First-principles data

barium molybdenum oxide (Ba2MoO4) [I4/mmm], neutral vacant O site (next to 2 Mo), calculated in a cell of 35 atoms | TM | electronic density of states near the Fermi level (within about 0.4 eV) 0.490 states/eV per atom
intermetallic AgGa7 [Fm-3m] | DFT (PBEsol) (remark: doubtful) | electronic density of states near the Fermi level (within about 0.4 eV) 0.403 states/eV per atom
IrSn2 [Fm-3m], Ge substituting for Sn, 12.5% Ge | vdW-DF3-opt1 | electronic density of states near the Fermi level (within about 0.4 eV) 0.441 states/eV per atom
intermetallic Cu4Pt4Au [Imm2] | BEEF-vdW | electronic density of states near the Fermi level (within about 0.4 eV) 0.656 states/eV per atom
hexagonal GaMn3, Hf replacing Mn, 1 out of 18 | DFT-LDA (remark: not the ground state) | electronic density of states near the Fermi level (within about 0.4 eV) 1.397 states/eV per atom | spin polarization near the Fermi level 29.93 % | total spin magnetic moment of the cell 32.82 Bohr magnetons | largest on-site spin moment 2.301 Bohr magnetons
vanadium gallium boride (V5GaB2) [I4/mcm] | r2SCAN meta-GGA | electronic density of states near the Fermi level (within about 0.4 eV) 0.570 states/eV per atom
Mg2Rh3Si [Cmmm] | TASK | electronic density of states near the Fermi level (within about 0.4 eV) 0.218 states/eV per atom
intermetallic Pd13Al9 [P-3m1] | SCAN+rVV10 | electronic density of states near the Fermi level (within about 0.4 eV) 0.299 states/eV per atom
zirconium iridium antimonide (ZrIrSb) [P-42m] | HSE06 hybrid DFT | electronic density of states near the Fermi level (within about 0.4 eV) 0.122 states/eV per atom
intermetallic Mg2NiCu [Fm-3m] | WC | electronic density of states near the Fermi level (within about 0.4 eV) 0.440 states/eV per atom
ZrV7C4S4 [P-3m1], middle pair | HSE06 hybrid DFT | electronic density of states near the Fermi level (within about 0.4 eV) 0.347 states/eV per atom
Ca3Pd4Al4 [I-42m], neutral Al-on-Pd antisite, 33-atom cell | HSE06 hybrid DFT | electronic density of states near the Fermi level (within about 0.4 eV) 0.361 states/eV per atom